Simulation summary

compound & symmetry & theory & result \\
\hline
half-Heusler YAuSn & F-43m & DFT-r2SCAN & ⟨V_Bader⟩(Y) 16.2 Å3; ⟨V_Bader⟩(Au) 29.4 Å3; ⟨V_Bader⟩(Sn) 29.5 Å3 \\
C20H20Cu5N6O14 & P-1 & r²SCAN+rVV10 shifted to the HSE06 gap & direct absorption onset at α = 1 μm⁻¹ 3.92 eV; calculated absorption onset relative to the band gap 0.08 eV; direct absorption onset at α = 10 μm⁻¹ 3.97 eV; α at 589 nm (direct transitions only) 0.00 per μm; η_max of an ideal 0.5 μm thick solar cell (direct transitions only) 0.1 % \\
orthorhombic Sc2HfCu4Ge4 & Immm & DFT-r2SCAN & magnitude of CQ(Hf) 532 MHz; highest pure quadrupole resonance frequency of hafnium 112 MHz; electric field gradient Vzz at Cu -1.76 ×10²¹ V/m²; Cu quadrupolar asymmetry parameter ηQ 0.11; magnitude of CQ(Cu) 9.37 MHz; highest pure quadrupole resonance frequency of copper 4.70 MHz \\
orthorhombic UZrS3 & Pnma & DFT-r2SCAN & ⟨V_Bader⟩(U) 19.6 Å3; ⟨V_Bader⟩(Zr) 13.8 Å3; ⟨V_Bader⟩(S) 22.8 Å3 \\
tetragonal LaPd15Bi4 & P4/mmm & DFT-r2SCAN & L* (CIELAB colour) 82; a* value 2; b* 2; colour coordinate C* (CIELAB) 2 \\
orthorhombic La3NpO8 & Cmcm & r²SCAN shifted to the HSE06 gap & direct absorption onset at α = 1 μm⁻¹ 2.99 eV; calculated absorption onset relative to the band gap 0.18 eV; direct absorption onset at α = 10 μm⁻¹ 4.03 eV; α at 589 nm (direct transitions only) 0.00 per μm; η_max of an ideal 0.5 μm thick solar cell (direct transitions only) 4.2 % \\
orthorhombic Ag5PS4Br2 & Amm2 & DFT-r2SCAN & ΔEf -0.3 eV atom⁻¹ \\
BaAg2GaSe4 & I222 & r²SCAN+rVV10 & average Bader charge of Ag 0.34 e; average Bader charge of Ba 1.46 e; average Bader charge of Ga 1.08 e; average Bader charge of Se -0.80 e \\